First-principles data

- bare RuAl (110) substrate, N atom (bonded to 2 H and C, and to Ru of the surface) of intact adsorbed MeNH2, surface coverage 1.00 nm⁻²: PBEsol ΔSCF on r2SCAN+rVV10 geometries (remark: not checked against measurements) core-level N 1s binding-energy shift (relative to N bonded to 2 H and C in gaseous MeNH2, after adding the adsorbate-free surface's work function) -0.24 eV
- isolated system of one neutral aluminum atom and one neutral gold atom, lowest-energy state found, with respect to the isolated atoms: scalar-relativistic ωB97M-V (remark: not checked against measurements) interaction energy at a separation of 1.2 Å 49.05 eV, interaction energy at a separation of 1.3 Å 30.56 eV, interaction energy at a separation of 1.4 Å 18.67 eV, interaction energy at a separation of 1.5 Å 10.91 eV, interaction energy at a separation of 1.6 Å 5.797 eV, interaction energy at a separation of 1.8 Å 0.172 eV
- glassy InGaZnO$_{4}$, Ga atom (bonded to 5 O at 1.89 to 2.07 Å), quenched structure 1, no defects: HSE06 on r2SCAN geometries (remark: such values missed their lab check; a learned potential made the glass) C_Q(⁷¹Ga) -21.6 MHz
- ethylenediamine-assisted hydrolysis of the Si–N bond in the silicon nitride cluster model Si(NHSiH$_{3}$)$_{2}$(OH)-NHSiH$_{3}$ in aqueous solution, 3 additional explicit water molecules, 1 M etchant, associative pathway, not the lowest path found: r2SCAN-D4/SMD//B3LYP-D4 (remark: this method missed its lab check; ωB97M-V's Si-N barriers are far below those from measured etch rates) largest free energy barrier at 25 °C measured from the reactants or any preceding minimum 52.2 kJ mol⁻¹
- BH$_{2}$OC(CH$_{3}$)(CHC(CH$_{3}$)(O)) adsorbed on the Rh (111) facet: rev-vdW-DF2 (remark: some starts fell apart, so it may be short-lived) longest intra-adsorbate O-C bond length 1.45 Å, longest C-C bond length in the adsorbate 1.51 Å
- vacant O site near the amorphous HfO$_{2}$/monolayer WSe$_{2}$ interface, in a-HfO$_{2}$, 4.2 Å from interface 2, site bonded to 3 Hf, E$_{F}$ at the monolayer WSe$_{2}$ VBM, referenced to molecular O$_{2}$: HSE06+D3(BJ) (remark: one site in one model; a nearby site is lower; a lower state of another sort isn't counted; a lower structure may be missing; not checked against measurements) defect formation energy in charge state +2 2.98 eV
- V_O defect in amorphous In-Zn oxide, In/Zn = 1/3, simulation cell of 153 atoms, sample ID 2, Fermi level at the conduction band bottom, energies vs. ½O$_{2}$: HISS (remark: a learned potential made the glass; not checked against measurements; the highest saddle's energy is only estimated) sum of the lowest formation energy and the long-range migration barrier, charge +2 4.00 eV
- gas-phase ion-pair formation e⁻ + NiCl2(thf) → NiCl(thf)⁺ + Cl⁻ + e⁻, thf: tetrahydrofuran: r2SCAN-D4//ωB97X-D3(BJ) (remark: not checked against measurements) thermochemical threshold at 0 K 7.19 eV
- Si(001)/Si$_{4}$O$_{5}$N$_{2}$ interface, Si dangling bond (backed by three Si, a centre of the Pb family) with added OH near the interface, 0.9 Å from interface 1 on the Si side: r2SCAN meta-GGA (remark: one site in one model; the site was built around H, so may be tight; a lower structure may be missing; not checked against measurements) passivation reaction energy (negative if exothermic) exchanging atoms with O2 molecules and H2 molecules (Fermi level at mid-gap of Si) -3.43 eV, passivation energy with H$_{2}$O, releasing 1/2 H$_{2}$ (negative if exothermic, Fermi level at Si midgap) -0.95 eV
- cubic Sc$_{2}$O$_{3}$, $\mathrm{V_{O}}$, charge 0, atom: O with 4 Sc at 2.10 to 2.14 Å, 2.7 Å from the defect: PBEsol ΔSCF on r2SCAN geometries (remark: such values missed their lab check) O 1s binding energy shift with respect to the pristine bulk 0.01 eV
- NbH$_{2}$ adsorbed on the Si-terminated NbSi$_{2}$(10-12) surface: optB88-vdW//rev-vdW-DF2 (remark: the same calculation in rev-vdW-DF2 missed its lab check; the surface itself rearranges) formation energy relative to Nb(s) and H$_{2}$(g) -0.52 eV
- amorphous In-Ga-Zn oxide (In:Ga:Zn = 1:2:1), O atom (bonded to 2 In, 1 Ga and 1 Zn at 1.93 to 2.27 Å), defect-free, quenched sample 2: r2SCAN meta-GGA (remark: such values missed their lab check; a learned potential made the glass) nuclear quadrupole coupling constant C_Q of ¹⁷O -1.93 MHz, asymmetry parameter of the nuclear quadrupole interaction 0.52
- gaseous c-C4F8, name: octafluorocyclobutane: binary-encounter-Bethe (BEB) theory on Hartree-Fock orbitals with an ωB97M-V threshold (remark: not checked against measurements; its ionization threshold is unsure) total electron-impact ionization cross section Q$_{ion}$(100 eV) 12.1 Å², total electron-impact ionization cross section Q$_{ion}$(200 eV) 11.6 Å², total electron-impact ionization cross section Q$_{ion}$(500 eV) 7.89 Å², total electron-impact ionization cross section Q$_{ion}$(1000 eV) 5.09 Å²
- MgO [Fm-3m], N on O's site next to interstitial H, charge 0, C3v symmetry, atom: the defect's N, with 1 H and 6 Mg as neighbours: r2SCAN meta-GGA highest single-atom vibrational wavenumber with all other atoms frozen 1011 cm^-1, single-atom vibrational frequency along the axis of intermediate stiffness with all other atoms frozen 509 cm^-1, Einstein-oscillator wavenumber ν̃_E for one atom vibrating along its axis of smallest force constant in an otherwise rigid lattice 509 cm^-1
- non-crystalline In–Ga–Zn oxide with [In]:[Ga]:[Zn] = 5:1:3, O atom (neighbours Ga at 1.82 Å (which has 4 O), Ga at 1.87 Å (3 O), Zn at 2.04 Å (5 O); 3.13 Å from the defect) at an O vacancy (charge 0; the missing O was bonded to 1 Ga and 2 Zn; nearest metals Ga at 1.6 Å, Zn at 1.7 Å, Zn at 1.8 Å, In at 3.0 Å and Ga at 3.4 Å), smeared by 1 eV, energy axis anchored to the peak position measured for ZnO: LAK with a full core hole on r2SCAN geometries (remark: not checked against measurements; a learned potential made the glass) peak absorption cross section at the oxygen K edge (1st peak out of 2) 1.32 Mb, peak absorption cross section at the oxygen K edge (2nd peak out of 2) 0.51 Mb
- α-quartz SiO$_{2}$ [P3$_{2}$21], $\mathrm{Pt_{i}}$, charge -1, spin 1/2, about C1 symmetry, nucleus: O with 2 Si at 1.61 to 1.64 Å, 3.12 Å from the atom with the most spin: PBEsol on HSE06 geometries (remark: this charge is never the stable one) Fermi contact hyperfine coupling a$_{iso}$ of ¹⁷O -36.6 MHz, ¹⁷O dipolar hyperfine coupling T (A∥ = a$_{iso}$ + 2T) -2.69 MHz, C$_{Q}$(¹⁷O) -5.20 MHz, N↑ − N↓ in the atom's Voronoi cell 0.040 electrons
- CHCCH adsorbate on Mo(321): rev-vdW-DF2 (remark: this method missed its lab check) ΔE$_{form}$ (ref. CH$_{4}$(g) and H$_{2}$(g)) 2.02 eV
- gaseous SnMe(NMe2)⁻, doublet, anion of: (dimethylamido)(methyl)tin: ωB97X-D3(BJ) center–ligand internuclear distance R(Sn–C) 2.232 Å, tin–nitrogen distance 2.138 Å, θ_C-Sn-N 94 degrees
- AlN(10-10), with one OH on each top Al and one H on each top N, after adsorbing 1.1 HCl per nm², simulation cell with a 0.93 nm² cross-section parallel to the surface: HSE06//r2SCAN+rVV10 (remark: the starting surface has a lower form) shift of the vacuum level from the unmodified surface, relative to the potential deep in the slab 0.37 eV
- clean (100) surface of TiN, reaction [C4H10O3P]* + Mo(cht)(CO)3 → [C4H10O3P]Mo(cht)(CO)2* + CO (Mo(cht)(CO)3 = tricarbonyl(cycloheptatriene)molybdenum) at a full inhibitor layer of butylphosphonic acid (bound by BuPO3H2 → PC4H10O3* + ½ H2; 5.6 per nm²), less one molecule per cell,, cell footprint 1.78 nm²: r2SCAN+rVV10 (remark: a spectator ligand has slipped on or left its metal) q$_{B}$(reacting O, TS) from Bader charge analysis -1.48 e, q$_{B}$(reacting Mo, TS) from Bader charge analysis 1.35 e, q$_{B}$(reacting C, TS) from Bader charge analysis 1.18 e
- ZrAl [Cmcm], off-center N on Al's site: r2SCAN meta-GGA (remark: not checked against measurements; may depend on the cell's size) E$_{f}$ − E$_{f}$,min for N sites, Zr-rich limit bounded by zero native defect formation energy 1.06 eV, E$_{f}$ − E$_{f}$,min for N sites, Al-rich limit bounded by zero native defect formation energy 2.40 eV, ΔE$_{f}$ relative to the most stable N site (midpoint chemical potentials) 1.73 eV
- non-crystalline In–Ga–Zn oxide with [In]:[Ga]:[Zn] = 1:4:1, O atom (bonded to 2 In, 1 Ga and 1 Zn; 3.52 Å from the defect) at interstitial H (charge +1; as a hydroxyl; nearest metals In at 2.5 Å, In at 2.7 Å, Ga at 3.0 Å, In at 3.2 Å and In at 3.3 Å): r2SCAN meta-GGA (remark: not checked against measurements; a learned potential made the glass; without the cell's charged background, about 0.2 eV higher per unit of positive charge; with the core hole its sign may differ) ΔE$_{B}$(O 1s, initial state) with respect to the pristine-film O average 0.29 eV, initial-state ΔBE(O 1s) vs. the same atom without the defect 0.06 eV
- substrate-free HfO$_{2}$ film with a thickness of 8 cation layers, cut parallel to the (011) plane of the polar Pca21 crystal, polar axis: c, adsorbed H$_{2}$O: 2 per face, cell area: 37 Å²: PBEsol on r2SCAN+rVV10 geometries (remark: the same calculation in r2SCAN+rVV10 missed its lab check; includes the effect of the field from its faces' net charge; rough, as the bare film leaves this phase) ΔE per adsorbed H$_{2}$O with respect to the clean film (negative when adsorption is favored) -1.197 eV
- Si-O bond breaking by acid hydrolysis (H$_{3}$O⁺, aqueous) in the SiF$_{3}$-OSiF$_{3}$ cluster model of SiO$_{2}$, microsolvated by 3 extra waters, 1 mol/L etchant, associative route: LC-ωPBE-D3(BJ)/SMD//B3LYP-D4 (remark: this method missed its lab check; the vibrations don't confirm a saddle; probably too high, as the hydronium must stay beside the bond) G(TS1) − G(separated reactants) for Si–O bond formation with H transfer at 25 °C 57.3 kJ mol⁻¹
- AlCl3 adsorbed on bare amorphous Al2O3, coverage 0.90 per nm², intact: RPBE-D3//r2SCAN+rVV10 (remark: not checked against measurements; partly dissociated, with a bond stretched by over 18%; one small patch, and a learned potential made the glass; a bond of the surface opens) adsorption energy relative to ½ Al$_{2}$Cl$_{6}$ -2.59 eV
- 4H-SiC [P6$_{3}$mc], $\mathrm{N_{i}}$, 4H polytype, charge +1, on the C site with 4 Si at 1.88 to 1.90 Å, atom: C with 1 N at 1.33 Å and 2 Si at 1.83 Å, 1.3 Å from the defect: r2SCAN meta-GGA ground-state partial charge on carbon from Bader analysis -0.57 e
- Ru$_{2}$Al$_{3}$ [I4/mmm], $\mathrm{V_{Ru}}$: LAK + defect scattering theory (remark: not checked against measurements) direction-averaged residual resistivity per atomic percent in the dilute limit 26.6 μΩ cm per at.%
- amorphous In-Ga-Zn oxide (In:Ga:Zn = 1:1:4), O atom (neighbours Ga at 1.86 Å (which has 4 O), Zn at 1.94 Å (4 O), In at 2.21 Å (5 O); 2.61 Å from the defect) at an O vacancy (charge +2; the missing O was bonded to 2 In and 2 Zn; nearest metals Zn at 2.4 Å, In at 2.4 Å, In at 2.4 Å, Zn at 2.9 Å and Zn at 3.4 Å), 1 eV broadening, energy scale calibrated to ZnO's measured peak: r2SCAN with half a core hole (remark: such values missed their lab check; a learned potential made the glass) leading-edge position of the O K-edge XAS at σ$_{abs}$ = 0.25 Mb 531.74 eV, normalized first moment of the O K-edge XAS spectrum over 528–548 eV 538.31 eV, O K-edge XAS peak position (1st of 2 peaks) 535.0 eV, energy of the 2nd of 2 peaks in the O K-edge XANES 542.4 eV
- N3≡Si• dangling bond near the Si$_{3}$N$_{4}$/GaN polar-face interfaces, 5.1 Å into the amorphous Si3N4 from interface 2, the N face, (000-1), of GaN against Si3N4, total charge 0, reaction: Si-H + H′2 → Si-H′ + HH′: RPBE (remark: one path at one site in one model; not checked against measurements) energy change of the reaction (products minus reactants) 0.00 eV
- the gas-phase reaction SiH2Cl2 → SiHCl + HCl: ωB97M(2)//PBE0-D3(BJ) (remark: not checked against measurements) enthalpy of activation, ΔH‡, at T = 298 K for one step 303.0 kJ mol⁻¹
- RhAl [Pm-3m], vacancies created by randomly removing Al atoms, defect-to-lattice-site ratio 11.8:100, corresponding to 24% of the aluminum positions: r2SCAN on PBEsol geometries density of states at the Fermi level 0.39 states/(eV atom)
- ordered Hf$_{0.5}$Zr$_{0.5}$O$_{2}$ [Pc], $\mathrm{V_{O}}$-$\mathrm{V_{Hf}}$ pair, polar orthorhombic, layer-by-layer Hf/Zr ordering on (001), defect charge -2, O site (nearest neighbors: 2 Hf at 2.04–2.13 Å, 1 Zr at 2.17 Å): r2SCAN meta-GGA (remark: such values missed their lab check) O 1s binding energy shift relative to defect-free bulk in the initial-state approximation (single atom 2.2 Å from the defect centre) -0.75 eV, O 1s binding energy shift relative to defect-free bulk in the initial-state approximation (single atom 2.5 Å from the defect centre) -0.78 eV, O 1s binding energy shift relative to defect-free bulk in the initial-state approximation (single atom 2.7 Å from the defect centre) -0.98 eV, initial-state O 1s BE shift vs. pristine bulk (one atom at 2.8 Å from the defect center, lower-valued of 2 distinct environments there) -0.85 eV, initial-state ΔE$_{B}$(O 1s) w.r.t. perfect crystal (one atom at r = 2.8 Å from defect center, higher-valued of 2 site types at this r) -0.12 eV, O 1s binding energy shift relative to defect-free bulk in the initial-state approximation (single atom 3.0 Å from the defect centre) -0.08 eV